DFT results

vdW-DF2 predicts that palladium nickel silicide (PdNiSi2) (#25) has a formation energy of -0.09 eV per atom.